Simulation summary

## ordered BiSbSe₀.₅S₀.₅Te₂, atomically thin sheet
PBEsol results
ΔE_mix vs. isostructural 2D BiSbSeTe₂ and 2D BiSbSTe₂: 1.003 meV atom⁻¹